DFT results

## gaseous CoCp(CO)(PF3)
PBE0-D3(BJ) results
minimum Co-C distance from the central atom to a ligand: 1.719 angstrom
r_max(Co–C), central atom to ligand: 2.087 angstrom
d_Co-P (central atom-ligand bond): 2.012 angstrom
IAO net atomic charge on the central cobalt atom: 0.49 e
q_Bader(Co), central atom: 0.43 e

## gaseous Co(MeCp)H⁺, triplet, rearranged, cation of: hydrido(methylcyclopentadienyl)cobalt
ωB97X-D3(BJ) results
minimum internuclear distance r_min(Co–C): 2.158 angstrom
minimum internuclear distance r_min(Co–H): 2.398 angstrom

## gaseous Co(EtCp)2
PBE0-D3(BJ) results
remark: a ground state's spin is unsure
minimum Co-C distance from the central atom to a ligand: 2.072 angstrom
r_max(Co–C), central atom to ligand: 2.134 angstrom
IAO net atomic charge on the central cobalt atom: 0.92 e
q_Bader(Co), central atom: 0.74 e

## gaseous CoCp(CO)(NMe3)
PBE0-D3(BJ) results
remark: a ground state's spin is unsure
minimum Co-C distance from the central atom to a ligand: 1.782 angstrom
r_max(Co–C), central atom to ligand: 2.265 angstrom
d_Co-N (central atom-ligand bond): 2.252 angstrom
IAO net atomic charge on the central cobalt atom: 0.85 e
q_Bader(Co), central atom: 0.78 e